Simulation summary

- MgZnO2 (space group Pmm2), Pmm2 order: revPBE+D3(BJ) (remark: doubtful: it includes the strain energy of another functional's geometry) total-energy difference E − E(ordered Pm) 4.355 meV atom⁻¹